With PET-OMat-S (machine-learned potential), we obtain for a neutral S-on-P antisite in Cs2NiP2S6 (space group P21/c) (44-atom cell, from the pure elements) an energy of formation of 2.66 eV.

Calculations on the neutral arsenic self-interstitial in Na2AgAsS4 (space group #82) (32-atom supercell, referenced to the pure elements) with GGA-PBEsol yield an energy of formation of 1.09 eV.

With HSE, we obtain for neutral antisite zirconium on the antimony sublattice (9-fold site) in Zr2GaSb3 (space group #115) (24-atom supercell, referenced to the pure elements) (remark: doubtful: it includes the strain energy of another functional's geometry) an energy of formation of 2.64 eV.

Calculations on neutral antisite titanium on the nickel sublattice in TiPdNiAl (space group #216) (32-atom supercell, referenced to the pure elements) with DFT-LDA (remark: doubtful: it includes the strain energy of another functional's geometry) yield an energy of formation of 0.69 eV.

Calculations on the neutral iridium self-interstitial in Y2IrRh3Ge4 (space group #115) (30-atom supercell, referenced to the pure elements) with HSE (remark: doubtful: it includes the strain energy of another functional's geometry) yield an energy of formation of 2.04 eV.

With MACE-MPA-0 (machine-learned potential), we obtain for a neutral gallium-site vacancy (site 1 of 2) in Ga3AlB4N8 (space group #8) (32-atom supercell, referenced to the pure elements) (remark: doubtful: it includes the strain energy of another functional's geometry) an energy of formation of 3.89 eV.

Calculations on neutral antisite strontium on the magnesium sublattice in Sr2MgIn7 (space group #115) (40-atom supercell, referenced to the pure elements) with vdW-DF-cx (remark: doubtful: it includes the strain energy of another functional's geometry) yield an energy of formation of 0.17 eV.

Calculations on a neutral O vacancy (2-fold site) in BaO8Cl2 (space group Fddd) (44-atom cell, from the pure elements) with r2SCAN+D3(BJ) yield an energy of formation of 0.40 eV.

With optPBE-vdW, we obtain for a neutral hafnium-site vacancy in Hf2VSnS8 (space group #10) (36-atom supercell, referenced to the pure elements) (remark: doubtful: it includes the strain energy of another functional's geometry) an energy of formation of 6.84 eV.

With MS-PBEl, we obtain for neutral antisite tellurium on the germanium sublattice in LaAgGeTe3 (space group #11) (24-atom supercell, referenced to the pure elements) (remark: doubtful: it includes the strain energy of another functional's geometry) an energy of formation of 1.22 eV.

With GGA-PBEsol, we obtain for a neutral As vacancy (7-fold site) in Ba2Cd2As3 (space group C2/m) (42-atom cell, from the pure elements) an energy of formation of 2.30 eV.

Calculations on a neutral vanadium-site vacancy (next to 2 S, 2 Se and 8 V) in V5Se2S2 (space group #12) (27-atom supercell, referenced to the pure elements) with PET-OMat-S (machine-learned potential) yield an energy of formation of 1.41 eV.

With r²SCAN, we obtain for a neutral Cd-on-Sb antisite in CdSnAsSb (space group I212121) (32-atom cell, from the pure elements) an energy of formation of 1.18 eV.

With HSE, we obtain for neutral antisite titanium on the tellurium sublattice in TiPd9Te2 (space group #123) (24-atom supercell, referenced to the pure elements) (remark: doubtful: it includes the strain energy of another functional's geometry) an energy of formation of -1.35 eV.

With HSE, we obtain for a neutral yttrium-site vacancy in YInSe3 (space group #161) (30-atom supercell, referenced to the pure elements) an energy of formation of 6.79 eV.

With r2SCAN-L, we obtain for neutral antisite silicon on the gallium sublattice in CdGa2SiO6 (space group #164) (40-atom supercell, referenced to the pure elements) (remark: doubtful: it includes the strain energy of another functional's geometry) an energy of formation of -1.14 eV.